First-principles data

cubic GdHg (Pm-3m), (110) surface, 10.4 Å film | DFT (PBEsol) | N(E) within ~0.2 eV of EF 1.764 states/eV per atom | spin polarisation of the electronic states near the Fermi level -19.01 % | highest spin moment of any atom 7.169 Bohr magnetons